First-principles data

substitutional chlorine impurity (Cl_O) in amorphous In-Ga-Zn-O of composition In:Ga:Zn = 2:1:1, at an O site originally bonded to In at 2.10 Å, In at 2.17 Å, In at 2.19 Å, In at 2.38 Å
functional: HISS
remark: a learned potential made the glass; not checked against measurements; one site in one model
ΔE_rxn of O vacancy filling (½Cl₂ reference, charge 0 → +1, EF = EC, negative when favored): -1.71 eV
ΔE_rxn of O vacancy filling (½Cl₂ reference, charge +2 → +1, EF = EC, negative when favored): -3.33 eV

N on O's site in amorphous In-Ga-Zn oxide (In:Ga:Zn = 2:1:3), at an O site originally bonded to Ga at 1.78 Å, Zn at 1.88 Å, Zn at 1.97 Å
functional: DFT (r2SCAN)
remark: a learned potential made the glass; not checked against measurements, and a related check on crystals missed; one site in one model
ΔE_rxn of O vacancy filling (½N₂ reference, charge 0 → -1, EF = EC, negative when favored): 1.11 eV
ΔE_rxn of O vacancy filling (½N₂ reference, charge +2 → -1, EF = EC, negative when favored): 1.38 eV

substitutional chlorine impurity (Cl_O) in amorphous In-Ga-Zn-O of composition In:Ga:Zn = 3:1:1, at an O site originally bonded to In at 2.06 Å, In at 2.06 Å, In at 2.17 Å
functional: DFT (r2SCAN)
remark: a learned potential made the glass; not checked against measurements; one site in one model
ΔE_rxn of O vacancy filling (½Cl₂ reference, charge 0 → +1, EF = EC, negative when favored): -2.02 eV
ΔE_rxn of O vacancy filling (½Cl₂ reference, charge +2 → +1, EF = EC, negative when favored): -2.26 eV

substitutional fluorine impurity (F_O) in amorphous In-Ga-Zn-O of composition In:Ga:Zn = 1:3:6, at an O site originally bonded to Zn at 1.97 Å, Zn at 1.97 Å, Zn at 1.98 Å, Zn at 2.07 Å
functional: hybrid DFT (HSE06)
remark: a learned potential made the glass; not checked against measurements; one site in one model
ΔE_rxn of O vacancy filling (½F₂ reference, charge 0 → +1, EF = EC, negative when favored): -4.26 eV
ΔE_rxn of O vacancy filling (½F₂ reference, charge +2 → +1, EF = EC, negative when favored): -4.85 eV

substitutional fluorine impurity (F_O) in amorphous In-Ga-Zn-O of composition In:Ga:Zn = 4:2:3, at an O site originally bonded to Zn at 1.94 Å, In at 2.12 Å, In at 2.24 Å, In at 2.28 Å
functional: DD-PBE0
remark: a learned potential made the glass; not checked against measurements; one site in one model
ΔE_rxn of O vacancy filling (½F₂ reference, charge 0 → +1, EF = EC, negative when favored): -4.18 eV
ΔE_rxn of O vacancy filling (½F₂ reference, charge +2 → +1, EF = EC, negative when favored): -4.94 eV

Cl on O's site in amorphous InGaZnO4 (cooled at 3 K/ps), at an O site originally bonded to Ga at 1.85 Å, Zn at 1.96 Å, In at 2.16 Å, In at 2.38 Å
functional: hybrid DFT (HSE06)
remark: a learned potential made the glass; not checked against measurements; one site in one model
ΔE_rxn of O vacancy filling (½Cl₂ reference, charge 0 → +1, EF = EC, negative when favored): -0.58 eV
ΔE_rxn of O vacancy filling (½Cl₂ reference, charge +2 → +1, EF = EC, negative when favored): -2.22 eV

substitutional chlorine impurity (Cl_O) in amorphous In-Ga-Zn-O of composition In:Ga:Zn = 10:1:1, at an O site originally bonded to Ga at 1.86 Å, Ga at 1.87 Å, Zn at 1.97 Å
functional: hybrid DFT (HSE06)
remark: a learned potential made the glass; not checked against measurements; one site in one model; includes a lasting rearrangement of the glass
ΔE_rxn of O vacancy filling (½Cl₂ reference, charge 0 → +1, EF = EC, negative when favored): -2.98 eV
ΔE_rxn of O vacancy filling (½Cl₂ reference, charge +2 → +1, EF = EC, negative when favored): -1.08 eV

N on O's site in amorphous In-Ga-Zn oxide (In:Ga:Zn = 1:2:1), at an O site originally bonded to Ga at 1.84 Å, Ga at 1.93 Å, In at 2.10 Å, Zn at 2.30 Å
functional: HISS
remark: a learned potential made the glass; not checked against measurements, and a related check on crystals missed; one site in one model
ΔE_rxn of O vacancy filling (½N₂ reference, charge 0 → -1, EF = EC, negative when favored): -0.83 eV
ΔE_rxn of O vacancy filling (½N₂ reference, charge +2 → -1, EF = EC, negative when favored): -2.31 eV